We ran HSE on Li2MgCrRe2B6P12 [Cm] and found that its theoretical energy band gap is 1.3 eV.

When the (114) surface of TaMo3 [P4/mmm] is calculated with r²SCAN, the E_vac − E_F is 4.0 eV.